Calculated properties

At the r2SCAN meta-GGA level, TiMgN2 (#62) shows a calculated maximum gap around the Fermi energy of 0.940 eV and a calculated E_gap (HOMO-LUMO) of 0.940 eV.